Computed values

CNH adsorbate on the Ni/Si-terminated NiSi(111) facet
functional: rev-vdW-DF2
minimum bond length from adsorbed-species carbon to surface silicon: 1.86 Å
minimum bond length from adsorbed-species carbon to surface nickel: 2.10 Å
minimum bond length from adsorbed-species nitrogen to surface silicon: 1.76 Å
C-N bond length of the adsorbed species: 1.44 Å
N-H bond length of the adsorbed species: 1.02 Å

hexagonal lanthanum oxide (P3̄m1), zinc replacing lanthanum, M_tot = 1 μ_B at q = 0, M_tot = 0 μ_B at q = -1
functional: HISS
remark: the same atoms are lower as another defect; the host also self-traps holes; such values missed their lab check
vertical photoluminescence energy for hole capture at charge -1: 0.19 eV
vertical photoionization energy for hole emission from charge state 0: 2.58 eV

F on O's site in amorphous InGaZnO4 (cooled at 270 K/ps), at an O site originally bonded to Ga at 1.90 Å, Ga at 2.04 Å, In at 2.12 Å, In at 2.30 Å
functional: HISS
remark: a learned potential made the glass; not checked against measurements; one site in one model
transition level ε(+/−) measured down from the CBM: -0.70 eV

zinc-blende Si₀.₅Ge₀.₅ (F4̄3m), defect pair of antimony replacing silicon and a germanium vacancy, ordered-alloy cell, N↑ − N↓ equivalent to 1 μB with defect charge 0 and 0 μB with defect charge -1
functional: DFT-r2SCAN
remark: the same atoms are lower as another defect; may be a broken-symmetry spin state; it has rearranged away from the named sites; a lower electronic state was found; one vibration describes it poorly; from an extrapolated curve; such values missed their lab check
Huang–Rhys S of the final charge state 0 after a vertical transition at the geometry of charge state -1: 26

clean (110) surface of NiAl, intact adsorbed Hf(NMe2)4, adsorbate coverage of 1.08 per nm²
functional: r2SCAN on r2SCAN+rVV10 geometries
work function (WF) of the surface with the adsorbed species: 3.41 eV

the aqueous cleavage of the Ge-Sn bond of GeH3-SnH3 (a cluster model of GeSn) by HF2⁻, 3 further explicit waters, etchant at 1 mol/L, direct path with no adduct
functional: ωB97M-V/C-PCM//B3LYP-D4
remark: this method missed its lab check
reactant-complex free energy at 25 °C, referenced to the free reactants: 40.0 kJ mol⁻¹
Gibbs energy of the first intermediate relative to the separated reactants (with the bond broken and a new group on the center, 25 °C): 113.0 kJ/mol
second-intermediate free energy referenced to the free reactants (bond broken, entering group bonded to the centre, 25 °C): 109.5 kJ mol⁻¹
free energy of the third activated complex (H transfer) relative to the sum of the individual reactant free energies at 25 °C: 116.0 kJ mol⁻¹
free energy of the product complex with respect to the isolated reactants at 25 °C: 48.6 kJ mol⁻¹

cubic diamond (carbon), sulfur at a substitutional site, Δμi = 0 for all elements, relative to the elemental phases
functional: r2SCAN with HSE06 band edges
remark: not checked against measurements
formation energy with the Fermi level at midgap: 9.94 eV
energetically most favorable charge state, Fermi level halfway between VBM and CBM: 1 e

B-substituted wurtzite GaN (4.17% cation-site substitution), (0001) film, equibiaxial strain -2%, one SQS realization, cell contents Ga₄₆B₂N₄₈
functional: r2SCAN+rVV10
remark: not checked against measurements
k_t²: 0.6 %

hydroxylated monoclinic ZrO₂(1̄11) slab carrying 2.3 terminal OH groups, 2.3 bridging OH groups and 2.3 H₂O molecules per square nanometer of surface, surface Zr atom (bonded to 6 O; 2.1 Å below the surface's top heavy atom; one of 3 alike)
functional: r2SCAN on r2SCAN+rVV10 geometries
Zr Bader charge (ground state): 2.65 e
Zr Bader charge (core-hole state, incl. hole charge): 2.70 e

a-In-Zn-O (cation ratio In:Zn = 1:1), H atom (of a hydroxyl; nearest O at 1.040 and 1.45 Å; its O has In at 2.12 Å (which has 5 O), In at 2.16 Å (5 O), Zn at 2.46 Å (5 O)) at interstitial H (charge +1; as a hydroxyl; nearest metals Zn at 2.4 Å, In at 2.5 Å, Zn at 2.6 Å, In at 2.7 Å and Zn at 2.7 Å)
functional: HSE06 on r2SCAN geometries
remark: such values missed their lab check, which had only other elements; a learned potential made the glass; includes a lasting rearrangement of the glass
²H QCC (C_Q): 0.117 MHz
asymmetry parameter of the nuclear quadrupole interaction: 0.12

silicon-I, defect pair of tin at a substitutional site and zinc at a substitutional site, charge -1, spin 1/2, about C3v symmetry, nucleus: Si with 4 Si at 2.35 to 2.36 Å, 5.89 Å from the atom with the most spin, mean of 3 alike
functional: DD-PBE0 on HSE06 geometries
remark: the isotropic part lacks core polarization
²⁹Si isotropic hyperfine coupling constant: -17.5 MHz
anisotropic HF interaction constant b for ²⁹Si (defined by A∥ = a + 2b): -3.97 MHz

the reaction 2 Ni(Me-amd)2(g) + SiH3Cl(g) → Ni2Si(s) + 3 HMe-amd(g) + CH3NCCH2(g) + HCN(g) + H2(g) + HCl(g), HMe-amd: N,N'-dimethylacetamidine, Me-amd: N,N'-dimethylacetamidinate
functional: ωB97M-V with measured sublimation enthalpies and rev-vdW-DF2's formation energy of the solid
remark: this method missed its lab check
ΔHr at 298 K: -0.83 eV

a-Si₃N₄ slab terminated by NH₂ (4.3 nm⁻²) and NH (4.3 nm⁻²), reaction C6H4N3* + H2O → benzotriazole + OH* at a full inhibitor layer of benzotriazole (bound by benzotriazole + NH2* → C6H4N3* + NH3; 3.4 per nm²), 1.16 nm² surface unit cell, gas-phase pressure of 10 Pa
functional: transition-state theory on optB88-vdW//r2SCAN+rVV10
remark: r2SCAN+rVV10 missed its lab check on layers' densities and losses; its edge-sharing tetrahedra may be unusually reactive; one patch of a glass that a learned potential made; the loss may only thin the layer; the saddle covers only part of the step; the slab has a lower form; the top comes before the co-reactant splits
log10 of the net turnover frequency in s⁻¹ at 150 °C, neglecting competing reactions: -13.9
log10 of the net turnover frequency in s⁻¹ at 250 °C, neglecting competing reactions: -11.3
log10 of the net turnover frequency in s⁻¹ at 350 °C, neglecting competing reactions: -9.5
log10 of the net turnover frequency in s⁻¹ at 450 °C, neglecting competing reactions: -8.1

hydrogen interstitial (H_i) in a-In-Ga-Zn-O with In:Ga:Zn = 2:1:1, 171-atom model no. 1
functional: DD-PBE0
remark: a learned potential made the glass; not checked against measurements
Ec − E(+1/-1) between the ground-state sites of the two charge states (q = -1: hydride only): -0.55 eV
(+1/-1) charge transition level below the conduction band minimum, between the most stable site of each charge state: -0.22 eV

Ca/1H-MoSe₂ monolayer with one upper-face Se monovacancy (one Ca atom, no substrate)
functional: rev-vdW-DF2 on r2SCAN+rVV10 geometries
remark: the same calculation in r2SCAN+rVV10 missed its lab check
E_ads at the most favorable site, referenced to the isolated atom, positive for binding: 3.36 eV
ΔETS for atom permeation, referenced to the gas-phase atom: 2.04 eV

a-In-Zn-O (cation ratio In:Zn = 1:5), Zn atom (bonded to 4 O; 3.90 Å from the defect) (the higher in coupling of 2 such) at interstitial H (charge -1; as H on metal; nearest metals Zn at 1.6 Å, Zn at 1.7 Å, Zn at 2.4 Å, Zn at 2.6 Å and Zn at 3.1 Å)
functional: LAK on r2SCAN geometries
remark: such values missed their lab check; a learned potential made the glass; usually not the lowest form at this charge
zinc-67 quadrupolar coupling C_Q: -16.8 MHz

2H-MoS2 (P63/mmc), F on S's site next to N on S's site, 2H polytype, at the measured lattice, charge 0, atom: N with 3 Mo at 1.97 to 1.98 Å and 1 F at 2.41 Å, part of the defect
functional: r2SCAN ΔSCF
remark: such values missed their lab check
N 1s core-level binding energy shift relative to substitutional N on the S site in charge state -1: 0.74 eV
initial-state contribution to the N 1s core-level shift relative to substitutional N on the S site in charge state -1: 0.67 eV
core-hole screening contribution to the N 1s binding-energy shift with respect to substitutional N_S with charge -1: 0.07 eV

copper (Cu) (Fm3̄m), interstitial-substitutional C-P pair (P on the Cu site), 108-site supercell, pair separation 3.37 Å, 3 common host neighbors, C coordinated by 6 Cu
functional: RPBE on rescaled r2SCAN geometries
remark: not checked against measurements
Eb (positive if bound): -0.040 eV

periodic stack of TiO₂ and ZrO₂ (100) layers sharing one rutile lattice, 2 and 2 cation planes in turn, stress-free, space group Pc, the ideal rutile cell's axes, single domain at 0 K and fixed strain
functional: r2SCAN+rVV10 with PBEsol's Born charges and ε∞
remark: this method missed its lab check; the cell is polar, so this may be a frozen ferroelectric's response; undoped rutile TiO2 comes out much too soft
lowest principal static k-value: 34.8
middle principal value of the diagonalised static permittivity tensor: 43.8
maximum principal static relative permittivity: 50.2

wurtzite polymorph of AlN with As substituting for 4.17 of every 100 anions, unstrained Al₄₈N₄₆As₂ supercell
functional: DFT-PBEsol
open-circuit longitudinal sound velocity along the c axis: 10.54 km/s

Ru(0001) with a quarter monolayer of atomic oxygen adsorbed at hcp hollows in a (2×2) arrangement, surface O atom (bonded to Ru, and to W of the adsorbate; 0.8 Å above the adsorbate-free surface's top heavy atom) beside intact adsorbed WF6, adsorbate coverage of 0.99 per nm²
functional: r2SCAN on r2SCAN+rVV10 geometries
remark: partly dissociated, with a bond stretched by over 18%; a bond of the surface opens
O Bader charge (ground state): -0.96 e
O Bader charge (core-hole state, incl. hole charge): -0.64 e

the aqueous cleavage of the Si-Si bond of Si(OH)F2-SiH3 (a cluster model of silicon) by F⁻, 3 further explicit waters, etchant at 1 mol/L, associative path
functional: DLPNO-CCSD(T)/CBS//B3LYP-D4 plus ωB97M-V/SMD solvation
remark: this method missed its lab check; in ωB97M-V/SMD it lies below a neighboring minimum, so is no barrier from that side
Gibbs free energy change at 25 °C from the separated reactants to transition state 1 (Si-F bond-forming step): 17.5 kJ mol⁻¹

the reaction SiN* → N* + Si* on Al/Rh-terminated RhAl(110)
functional: harmonic transition-state theory on rev-vdW-DF2
remark: this method missed its lab check on barriers; only an estimate, as no saddle converged
log10(kf/s⁻¹) at 200 °C: 0.5
log10(kf/s⁻¹) at 300 °C: 2.7
log10(kf/s⁻¹) at 400 °C: 4.2
log10 of the reverse rate coefficient in s⁻¹ per surface site at 300 °C, for unit coverages of the reacting species: 7.1

pair of neutral Co and Bi atoms in vacuum, lowest electronic state identified
functional: scalar-relativistic r2SCAN
HOMO energy at 0.8 Å: -4.83 eV
HOMO energy at 0.9 Å: -5.71 eV
HOMO energy at 1 Å: -5.58 eV
HOMO energy at 1.1 Å: -4.92 eV
HOMO energy at 1.2 Å: -5.12 eV
HOMO energy at 1.3 Å: -4.62 eV